Calculated properties

Within HSE, O on N's site in a stack of monoclinic HfO2(001) between TaN(001) electrodes (4.3 Å inside the electrode from interface 1, at a site bonded to 6 Ta, 7.5×10¹³ per cm²) (remark: one site in one model; unstable Bader basins) is found to have a charge state of the O atom by Bader charge partitioning of -1.44 e.
Within HSE06 ΔSCF on r2SCAN+rVV10 geometries, a C atom (bonded to 3 H and C; C-C 1.53 Å; one of 2 alike) of intact adsorbed GaEt3 on adsorbate-free Si(100) with buckled Si-Si dimers in a p(2×2) arrangement (coverage 0.85 per nm²) (remark: not checked against measurements; at best metastable, as a reacted form is lower) is found to have a C 1s binding energy shift relative to C bonded to 3 H and C in gas-phase GaEt3 of -1.44 eV.
the gas-phase reaction MoCl5 + NH3 → MoCl4(NH2) + HCl was studied in transition-state theory on ωB97M(2)//PBE0-D3(BJ) (remark: not checked against measurements; the barrier from the reactants' complex may be much higher), where its log10 k_eff (s⁻¹) per molecule at 100 Pa co-reactant pressure and 200 °C equals -0.2, its log10 k_eff (s⁻¹) per molecule at 100 Pa co-reactant pressure and 300 °C equals 0.2 and its log10 k_eff (s⁻¹) per molecule at 100 Pa co-reactant pressure and 400 °C equals 0.6.
Within transition-state theory on HSE06-D3(BJ)//r2SCAN+rVV10, (1,3-cyclohexadiene)(p-cymene)ruthenium adsorbed on a full inhibitor layer of acetic acid (bound by AcOH + NH2* → C2H3O2* + NH3; 4.3 per nm²) on non-crystalline Si3N4 with 4.3 surface NH2 and 4.3 surface NH per square nanometer (1.16 nm² cell, gas at 10 Pa) (remark: not checked against measurements; one patch of a glass that a learned potential made; the slab has a lower form; with estimated vibrations) is found to have a log10 θ_mol,eq (fractional, non-reactive) at 250 °C of -6.4.
Within rev-vdW-DF2//r2SCAN+rVV10, the reaction RuO4 → RuO3* + O* at a full inhibitor layer of trichloro(propyl)silane (bound by Si(nPr)Cl3 → SiC3H7Cl2* + Cl*; 2.0 per nm²) on clean Cu(111) surface (1.48 nm² cell) (remark: not checked against measurements; from a constrained structure, not a true saddle; the inhibitors move aside, over an unknown barrier; the top may be a constrained point on the way into the layer) is found to have a transition-state energy relative to the separated reactants of -0.22 eV and a ΔETS, inhibited minus uninhibited surface, each at its best site of 1.57 eV.
Within ωB97M-V//ωB97X-D3(BJ), the gas-phase ion-pair formation e⁻ + B(vinyl)2 → B(vinyl)⁺ + C2H3⁻ + e⁻ (remark: not checked against measurements) is found to have a thermochemical threshold at 0 K of 11.87 eV.
CH2NH2 adsorbed on Al/Rh-terminated RhAl(110) was studied in rev-vdW-DF2, where its d_min(C–Rh), adsorbate C to surface Rh equals 2.16 Å, its d_min(N–Al), adsorbate N to surface Al equals 2.03 Å, its length of the C–H bond in the adsorbed state equals 1.10 Å, its length of the C–N bond in the adsorbed state equals 1.51 Å and its length of the N–H bond in the adsorbed state equals 1.03 Å.
oxygen interstitial defect in amorphous In-Ga-Zn oxide of metal composition In:Ga:Zn = 2:1:2 (at a site where it rests at charge 0 as a peroxide ion, with O bonded to Ga at 1.88 Å, Zn at 2.01 Å, and O bonded to In at 2.12 Å, Zn at 2.16 Å, In at 2.50 Å) was studied in HISS (remark: a learned potential made the glass; not checked against measurements, and a related check on crystals missed; one site in one model), where its (0/2-) charge transition level below the CBM equals 1.16 eV and its (0/2-) charge transition level above the VBM equals 2.13 eV.
Within r2SCAN on r2SCAN+rVV10 geometries, intact adsorbed RuO4 on TiN(111) with a complete O monolayer at the would-be N positions and 1/3 ML of H bound to O (coverage 1.08 per nm²) (remark: an idealized termination; partly dissociated, with a bond stretched by over 18%; a bond of the surface opens) is found to have a work function with the adsorbate present of 4.97 eV.
the gas-phase dissociation GeH2(NH3)⁻ (in loosely held pieces) → GeH(NH3) + H⁻ was studied in ωB97M-V//ωB97X-D3(BJ) (remark: not checked against measurements), where its energy of dissociation at 0 K equals 2.60 eV.
the gas-phase dissociative electron attachment e⁻ + SiI(OMe) → SiI + OCH3⁻ was studied in ωB97M-V//ωB97X-D3(BJ) (remark: not checked against measurements), where its thermochemical threshold at 0 K equals 3.24 eV.
An H atom (of a hydroxyl; nearest O at 1.012 and 1.61 Å; its O has Ga at 1.87 Å (which has 4 O), Zn at 1.93 Å (4 O)) at interstitial H (charge +1; as a hydroxyl; nearest metals Zn at 2.3 Å, Ga at 2.4 Å, Ga at 2.7 Å, Zn at 2.9 Å and Zn at 3.1 Å) in amorphous oxide with a metal composition of In:Ga:Zn = 1:1:2 was studied in HSE06 on r2SCAN geometries (remark: such values missed their lab check, which had only other elements; a learned potential made the glass; includes a lasting rearrangement of the glass), where its nuclear quadrupole coupling constant C_Q of ²H equals 0.167 MHz and its asymmetry parameter of the nuclear quadrupole interaction equals 0.10.
Within B2GP-PLYP-D3(BJ)//ωB97X-D3(BJ), gaseous TiClI (name: chloroiodotitanium) (remark: the singlet is spin-contaminated, so the true gap is probably about twice this) is found to have an electronic energy difference (singlet minus triplet) of 0.45 eV.
CH3N(a) → CH3(a) + N(a) on NiSi(111)-Ni/Si was studied in optB88-vdW//rev-vdW-DF2 (remark: not checked against measurements), where its energy of reaction with all species adsorbed separately equals -0.48 eV.
nitrogen incorporated in place of oxygen in a low-density amorphous InGaZnO4 network (mass density 5.53 g/cm³) (at an O site originally bonded to Ga at 1.88 Å, Zn at 1.96 Å, Zn at 2.03 Å, Zn at 2.12 Å) was studied in HSE06 (relaxed in HSE06) (remark: a learned potential made the glass; not checked against measurements, and a related check on crystals missed; one site in one model; includes a lasting rearrangement of the glass), where its (1+/0) charge transition level below the CBM equals 0.33 eV, its (0/1-) charge transition level below the CBM equals 1.15 eV, its (1+/1-) charge transition level above the VBM equals 1.68 eV, its (1+/0) charge transition level above the VBM equals 2.09 eV and its (0/1-) charge transition level above the VBM equals 1.26 eV.
Within rev-vdW-DF2//r2SCAN+rVV10, the reaction 1/2 Br2(g) → Br(surface) on Ge(100)-p(2×2) + 4.7 Br/nm², adsorbed on the bare buckled-dimer surface (1.28 nm² cell) (remark: r2SCAN+rVV10 missed its lab check on metals) is found to have a ΔEr averaged over coverage from 0 to this value of -1.70 eV and a mean reaction energy between 3.1 nm⁻² and this coverage of -1.59 eV.
Within scalar-relativistic r2SCAN, an isolated pair of neutral Br and Sb atoms (lowest electronic state found, classical scattering by the repulsive part of the potential, Sb striking Br at rest, by laboratory energy) (remark: not checked against measurements) is found to have a Sn(E = 252 eV) of 617 eV Å², a Sn(E = 757 eV) of 1150 eV Å², a Sn(E = 2524 eV) of 2140 eV Å² and a Sn(E = 7571 eV) of 3340 eV Å².
Si at the N position (SiN) in α-gallium mononitride (net spin 1 μB at charge +2 and 2 μB at charge +1, in a metastable form at charge +1) was studied in DD-r2SCAN (remark: it has rearranged away from the named sites; one charge is never the lowest (negative U); the same atoms are lower as another defect), where its (2+/1+) charge transition level above the VBM equals 2.55 eV and its (2+/1+) charge transition level below the CBM equals 1.14 eV. Measurements on GaN (P63mc) find a defect level below the conduction band of 29 meV (for Si, donor, from zero-field 1s-2p transition energy taken as 3/4 of binding energy, magneto-optical 1s-2p+ absorption).
Within r2SCAN+rVV10, a rutile cell of 8 TiO2 formula units in which 4 In and 4 Ta occupy Ti sites (lowest arrangement found, stress-free, space group P-421m) (remark: not checked against measurements) is found to have a calculated VBM–CBM gap of 3.1 eV.
Within rev-vdW-DF2, Mo((CH3)3CN)2(NH2) adsorbed on Mo/N-terminated β-Mo2N(001) (remark: the program warned about an electronic state) is found to have a net Bader charge of the adsorbate of -0.93 e, a ΔΦ_ads at an area of 1.62 nm² per adsorbate of -0.89 eV and a largest harmonic frequency of the adsorbed species of 3420 cm⁻¹.
Within r2SCAN+rVV10, wurtzite GaN with 25% Be and 25% Sn on the cation sublattice (stress-free, one quasi-random Ga24Be12Sn12N48 cell) (remark: not checked against measurements) is found to have a clamped static relative permittivity perpendicular to the c axis of 11.62 and an εzz (static, z ∥ c) at constant strain of 12.79.
rutile TiO2 with 7 Ti replaced by Sn in a supercell of 8 formula units (one quasi-random cell, stress-free, space group Immm, the ideal rutile cell's axes a ≤ b, single domain at 0 K and fixed strain) was studied in r2SCAN+rVV10 with PBEsol's Born charges and ε∞ (remark: this method missed its lab check; undoped rutile TiO2 comes out much too soft), where its average static dielectric constant equals 16.0, its static k-value in the a direction equals 17.1, its static dielectric constant along b equals 17.1 and its c-axis static dielectric constant equals 13.8.
the reaction Ru(MeCp)* → Ru* + (MeCp)* on Ru(0001) was studied in optB88-vdW//rev-vdW-DF2 (remark: the same calculation in rev-vdW-DF2 missed its lab check; DFT didn't follow the whole path), where its transition-state energy relative to the adsorbed reactant equals 0.88 eV.
Within PBEsol on r2SCAN geometries, the recoil ejection of F from the surface of Si0.5Ge0.5(100)-(2×1), with one H on each dimer atom, then modified (H replaced by F: 3.3 per nm²) (kick along the outward normal to the F atom, which has 1 F-Si bond to the surface and is outermost, 1.22 nm² cell at 0 K) (remark: not checked against measurements) is found to have a frozen-geometry removal energy E_rem of neutral F of 6.20 eV.